DFT results

When Si(As) in orthorhombic AlB2PAs2 (space group Imm2) (site fraction 1/18) is calculated with MACE-MPA-0 (machine-learned potential), the ΔE_sub is 0.5 eV.

When the (110) surface of orthorhombic Cu2O3 (dicopper trioxide) (space group Fdd2) (slab thickness = 7.5 Å) is calculated with GGA-PBEsol, the vacuum work function is 5.5 eV.

We ran GGA-PBEsol on Sc8Pt6SnGe (space group Fmm2) and found that its ΔE_f is -1.1 eV/atom.

We ran HSE12s on hexagonal InAg2Au3(11-20) surface (space group P-6m2) (slab thickness = 8.9 Å) and found that its vacuum work function is 4.3 eV.

We ran r²SCAN on a neutral Sn vacancy in In5Sn2 (space group C2/m) (28-atom cell) and found that its density of states within about 0.4 eV of the Fermi energy is 0.451 states/eV per atom.

When tetragonal NiFr2H4 (space group I4/mmm) is calculated with GGA-PBEsol, the cell volume per atom is 23 A^3/atom.

We ran HSE06 on V(Y)^{0} (site 3 of 3) in rhombohedral AlScY6N8 (space group R-3m) (48 atoms per supercell) (remark: doubtful: the moment doesn't fit the electron count, so bands are partly filled on this k-mesh) and found that its calculated max. energy gap near E_F is 0.373 eV, its calculated HOMO-LUMO energy gap ΔE_HL is 0.000 eV, its total spin moment m_s of the cell is 2 μ_B and its maximum local spin moment is 0.588 μ_B.

We ran r²SCAN on a neutral Cd vacancy (site 4 of 4) in Cd4Zn4SSe7 (space group P3m1) (48-atom cell) and found that its average outward breathing displacement of the defect's nearest neighbours is -0.281 angstrom and its displacement d_max of the most displaced host atom is 0.289 angstrom.

We ran SevenNet-0+D3(BJ) (machine-learned potential) on monoclinic Sc3Bi2LaO9 (space group Cm) and found that its maximum phonon frequency at Γ (simulation cell) is 607.8 cm⁻¹.

We ran PBEsol0 on CdInGaSiAs4 (space group I-4) and found that its calculated E_g is 1.8 eV.

When K3Au3As2 (space group R-3m) is calculated with r²SCAN, the elastic stiffness c44 is 11.01 GPa, the polycrystalline Poisson's ratio ν (Hill average) is 0.329, the polycrystalline longitudinal sound velocity is 2.459 km s⁻¹, the transverse acoustic velocity v_T in polycrystalline form is 1.240 km s⁻¹ and the Θ_D (elastic) is 136.8 K.

We ran BEEF-vdW on hexagonal BiTiSe2(11-20) surface (space group P-6m2) (slab thickness = 7.0 Å) and found that its vacuum work function is 4.4 eV.

We ran optB88-vdW on monoclinic Bi6Y5La (space group C2/m) and found that its density of states within about 0.4 eV of the Fermi energy is 0.167 states/eV per atom.

When As substituting for Ti in ilmenite-type ZnTiO3 (space group R-3) (1 in 8) is calculated with PET-OMat-S (machine-learned potential), the ΔE_sub is 6.1 eV.

When orthorhombic Hg2Cd2MgTe5(010) surface (space group Imm2) (slab thickness = 9.2 Å) is calculated with optB88-vdW, the electron affinity (EA) is 4.1 eV.

We ran r2SCAN+D3(BJ)-ATM on the (11-20) surface of YScCu2Ga2 (space group P-3m1) (8.5 Å film) (remark: doubtful: it includes the strain energy of another functional's geometry) and found that its surface energy is 1.9 J/m².